formula	case	functional	remark	EB(Hf 4f) − mean EB(Hf 4f, interior of defect-free monoclinic HfO₂) [eV]
m-phase HfO₂(001) on an amorphous SiO₂ layer	Hf atom (bonded to 5 O at 1.94 to 2.21 Å; 2.7 Å from the defect's centre; 1.3 Å into the monoclinic HfO2 from the interface) at interstitial H (charge +1; 0.5 Å into the amorphous SiO2 from the interface) in a stack	r²SCAN ΔSCF on HSE06 geometries	atoms' shifts narrowly missed their lab check; one small model of the interface; the frozen core made Hf's shifts 21% too large in test molecules	1.01